Calculated properties

When AgF₆InNa (P4₂nm) is calculated with r2SCAN, the mean Bader charge (Na) is 0.91 e, the mean Bader charge (Ag) is 1.32 e, the mean Bader charge (In) is 2.20 e and the mean Bader charge (F) is -0.74 e.
When Cu₃Zn (Pmmn) is calculated with r2SCAN, the mean Bader charge (Cu) is -0.08 e and the mean Bader charge (Zn) is 0.23 e.
We ran r2SCAN on As₁₂Ni₁₆Tb₅Zr₃ (P6̄2m) and found that its mean Bader charge (Tb) is 1.63 e, its mean Bader charge (Zr) is 1.64 e, its mean Bader charge (Ni) is -0.17 e and its mean Bader charge (As) is -0.86 e.
We ran r2SCAN on SrPdZnSi2 (I-4m2) and found that its mean Bader charge (Sr) is 1.36 e, its mean Bader charge (Pd) is -0.79 e, its mean Bader charge (Zn) is 0.14 e and its mean Bader charge (Si) is -0.36 e.
We ran r2SCAN+rVV10 on Bi₂Ca₃F (Pnma) and found that its mean Bader charge (Ca) is 1.44 e, its mean Bader charge (Bi) is -1.71 e and its mean Bader charge (F) is -0.91 e.
We ran r2SCAN on NO₃Sc₄ (Pm3̄m) and found that its mean Bader charge (Sc) is 1.69 e, its mean Bader charge (O) is -1.57 e and its mean Bader charge (N) is -2.04 e.
When InLiSTe (Cc) is calculated with r2SCAN+rVV10, the mean Bader charge (Li) is 0.88 e, the mean Bader charge (In) is 1.09 e, the mean Bader charge (Te) is -0.83 e and the mean Bader charge (S) is -1.15 e.
We ran r2SCAN on AsO₂ (arsenic dioxide) (C2/c) and found that its mean Bader charge (As) is 2.40 e and its mean Bader charge (O) is -1.20 e.